Simulation summary

AuO2F6 [P-1] by rVV10 → largest atomic spin magnetic moment 0.325 Bohr magnetons